Simulation summary

compound & symmetry & functional & result \\
\hline
Cd$_4$AsP$_7$ & P2 & GGA-PBEsol & modulus of rigidity (Hill average) 26.72 GPa; Hill-averaged Young's modulus 68.60 GPa; highest Γ-point phonon frequency of the simulation cell 442.5 1/cm; mixing energy relative to CdAs$_2$ and CdP$_2$ in the I4122 structure 6.730 meV atom⁻¹; Poisson's ratio ν$_H$ in the Hill approximation 0.284; polycrystalline longitudinal sound velocity 4.362 km s⁻¹ \\
HfZrMoRh & P4mm & PET-OMat-S (machine-learned potential) & modulus of rigidity (Hill average) 50.13 GPa; Hill-averaged Young's modulus 136.2 GPa; elastic constant C$_{11}$ 230.9 GPa; elastic constant C$_{12}$ 146.4 GPa; elastic constant C$_{13}$ 104.6 GPa; elastic constant C$_{33}$ 267.1 GPa \\
Pb$_3$CdTe$_3$S & Pmmm & GGA-PBEsol & modulus of rigidity (Hill average) 24.02 GPa; Hill-averaged Young's modulus 61.91 GPa; highest Γ-point phonon frequency of the simulation cell 181.9 1/cm; Poisson's ratio ν$_H$ in the Hill approximation 0.289; polycrystalline longitudinal sound velocity 3.192 km s⁻¹; transverse wave speed c$_T$ in a polycrystalline solid 1.740 km s⁻¹ \\
Co$_5$PtCu$_6$ & P-62m & EAM (force field) & modulus of rigidity (Hill average) 57.69 GPa; Hill-averaged Young's modulus 154.2 GPa; highest Γ-point phonon frequency of the simulation cell 285.1 1/cm; mixing energy relative to CoCu and PtCu in the P63/mmc structure -20.43 meV atom⁻¹; Poisson's ratio ν$_H$ in the Hill approximation 0.336; polycrystalline longitudinal sound velocity 4.746 km s⁻¹ \\
Pt$_2$In$_2$Sn & P-3m1 & PET-MAD-S 1.6 (machine-learned potential) & modulus of rigidity (Hill average) 26.65 GPa; Hill-averaged Young's modulus 73.47 GPa; elastic constant C$_{11}$ 142.1 GPa; elastic constant C$_{12}$ 88.30 GPa; elastic constant C$_{13}$ 83.21 GPa; elastic constant C$_{33}$ 117.2 GPa \\
CaZnAsH & R-3m & PET-MAD-S 1.6 (machine-learned potential) & modulus of rigidity (Hill average) 43.42 GPa; Hill-averaged Young's modulus 102.5 GPa; elastic constant C$_{11}$ 123.6 GPa; elastic constant C$_{12}$ 26.41 GPa; elastic constant C$_{13}$ 21.98 GPa; elastic constant C$_{33}$ 97.21 GPa \\
CdHgZnSe$_3$ & Cm & GGA-PBEsol & modulus of rigidity (Hill average) 18.31 GPa; Hill-averaged Young's modulus 49.49 GPa; Poisson's ratio ν$_H$ in the Hill approximation 0.351; polycrystalline longitudinal sound velocity 3.509 km s⁻¹; transverse wave speed c$_T$ in a polycrystalline solid 1.680 km s⁻¹; Debye temperature from elastic constants 189.3 K \\
NiAgAl$_2$ & Fm-3m & PET-OMat-S (machine-learned potential) & modulus of rigidity (Hill average) 35.19 GPa; Hill-averaged Young's modulus 96.68 GPa; elastic constant C$_{11}$ 148.0 GPa; elastic constant C$_{12}$ 117.5 GPa; elastic constant C$_{44}$ 60.95 GPa; Poisson's ratio ν$_H$ in the Hill approximation 0.374 \\
Mg4S3O5 & R3 & GGA-PBEsol & modulus of rigidity (Hill average) 44.80 GPa; Hill-averaged Young's modulus 116.2 GPa; highest Γ-point phonon frequency of the simulation cell 768.7 1/cm; mixing energy relative to MgO$_2$ and MgS$_2$ in the Pa-3 structure 19.53 meV atom⁻¹; Poisson's ratio ν$_H$ in the Hill approximation 0.297; polycrystalline longitudinal sound velocity 7.178 km s⁻¹ \\
Ta$_3$Te & Pm-3n & PET-OMAD-S (machine-learned potential) & modulus of rigidity (Hill average) 90.36 GPa; Hill-averaged Young's modulus 233.2 GPa; elastic constant C$_{11}$ 334.8 GPa; elastic constant C$_{12}$ 110.6 GPa; elastic constant C$_{44}$ 78.22 GPa; Poisson's ratio ν$_H$ in the Hill approximation 0.290 \\
KRbIn2As2O & Cm & SevenNet-l3i5+D3(BJ) (machine-learned potential) & modulus of rigidity (Hill average) 12.00 GPa; Hill-averaged Young's modulus 30.75 GPa; highest Γ-point phonon frequency of the simulation cell 520.9 1/cm; mixing energy relative to Rb$_2$In$_2$As$_2$O and K$_2$In$_2$As$_2$O in the C2/m structure -0.784 meV atom⁻¹; Poisson's ratio ν$_H$ in the Hill approximation 0.282; polycrystalline longitudinal sound velocity 2.906 km s⁻¹ \\
MgCd3HgSe5 & R3m & PET-OMat-S+D3(BJ) (machine-learned potential) & modulus of rigidity (Hill average) 14.14 GPa; Hill-averaged Young's modulus 38.68 GPa; elastic constant C$_{11}$ 72.79 GPa; elastic constant C$_{12}$ 39.43 GPa; elastic constant C$_{13}$ 34.90 GPa; elastic constant C$_{33}$ 75.97 GPa \\